Simulation summary

According to r2SCAN+rVV10, orthorhombic WMoSe4 (Cmm2) has a mean Bader basin volume (W) of 14.3 Å³, a mean Bader basin volume (Mo) of 13.8 Å³ and a mean Bader basin volume (Se) of 24.5 Å³.